DFT results

Compound  Case  Method  Remark  a$_{iso}$(⁹¹Zr) [MHz]
monoclinic ZrO$_2$  F$_{O}$-Ga$_{Zr}$, charge +1, spin 1/2, on the O site with 3 Zr at a mean 2.09 Å, about C1 symmetry, nucleus: Zr with 7 O at 2.03 to 2.30 Å, 2.3 Å from the atom with the most spin  HSE06  a lower, rearranged state exists; the isotropic part is numerically unsure by about 3 MHz; the isotropic part lacks core polarization  8.36